Calculated properties

crystal & symmetry & system & theory & remark & result \\
\hline
zinc-blende GaAs & F-43m & Si on As's site next to interstitial Li, charge 0, C3v symmetry, local vibrational mode: the 3rd highest of 4, shared by the defect's Si and Li, 2-fold degenerate & r2SCAN & - & harmonic wavenumber 358 1/cm; ω$_{harm}$ (64-site cell, 1 k-point) 362 1/cm; ω$_{harm}$ (⁶Li substituted for ⁷Li at the defect Li) 360 1/cm; wavenumber ν̃ in the harmonic approximation (Si-30 replacing Si-28 on the defect's Si site) 350 1/cm \\
cubic indium sesquioxide & - & Hf$_{In}$-N$_{O}$, charge 0, on the In site with 6 O at 2.13 to 2.23 Å, atom: In with 1 N at 2.13 Å and 5 O at 2.17 to 2.27 Å, 2.1 Å from the defect & HSE06 ΔSCF on r2SCAN geometries & such values missed their lab check, which had only other elements & In 3d core-level shift relative to the same site in the perfect crystal -0.33 eV; In 3d BE shift referenced to the mean over In sites in the pristine host -0.32 eV \\
aminated monoclinic HfO2(001), with 3.8 bridging NH2 and 3.8 bridging OH per nm² & - & band of the Mo-Cl stretch of Cl bonded to Mo (mixed with the skeletal bend at Hf bonded to N and six O; one mode per cell) at the reacting site after the step N-H* + MoO2Cl2 → N-MoO2Cl* + HCl, 1.1 nm² cell & PBEsol & not checked against measurements; the product may have lower forms; less sure, as it couples to atoms that were held & IR intensity per cell with the field normal to the surface 22 km/mol \\
amorphous In-Ga-Zn-O (In:Ga:Zn = 4:1:1) & - & Zn atom (bonded to 5 O at 1.94 to 2.20 Å), defect-free, quenched sample 5 & HSE06 on r2SCAN geometries & such values missed their lab check; a learned potential made the glass & C_Q(⁶⁷Zn) 18.1 MHz \\